First-principles data

At the hybrid DFT (HSE06) level, NiSb2 in Fm-3m shows a lowest optical-branch frequency at the BZ center (negative for an imaginary mode) of 118.8 1/cm.